Calculated properties

Task: estimate the ωB97X-D3(BJ) result for gaseous InBr3(py)⁻ (doublet, anion of: tribromo(pyridine)indium).
Answer: center-to-ligand In-Br separation 2.500 Å, In–N separation 2.089 Å, smallest Br–In–Br bond angle 109 deg, widest Br–In–Br angle 113 deg, minimum bond angle θ(Br–In–N) 107 deg and θ_max(Br–In–N) 111 deg